Calculated properties

Within HSE06 hybrid DFT, the As–Pt complex (AsSi–PtSi) in diamond cubic elemental silicon (space group Fd-3m, No. 227) (charge 0, spin 1/2, about Cs symmetry, nucleus: Pt with 3 Si at 2.31 to 2.33 Å and 1 As at 2.43 Å, part of the defect and with the most spin) (remark: transition-metal guests' couplings missed their lab check; the orbital term is left out, and may be large) is found to have an axial ¹⁹⁵Pt hyperfine coupling b (A∥ = a + 2b) of 289 MHz.